[r²SCAN] CoSi2 (space group Fm-3m), interstitial V (remark: not checked against measurements): formation energy relative to that of V's most stable site (extreme Co-rich limit, where a native defect costs no energy) = 0.00 eV, formation energy relative to that of V's most stable site (extreme Si-rich limit, where a native defect costs no energy) = 0.00 eV, formation energy relative to that of V's most stable site (chemical potentials midway between their two extremes) = 0.00 eV
[GGA-PBEsol] NiAl (space group Pm-3m), substitutional vanadium impurity at the Al site (remark: not checked against measurements): formation energy relative to that of V's most stable site (extreme Ni-rich limit, where a native defect costs no energy) = 0.00 eV, formation energy relative to that of V's most stable site (extreme Al-rich limit, where a native defect costs no energy) = 0.31 eV, formation energy relative to that of V's most stable site (chemical potentials midway between their two extremes) = 0.00 eV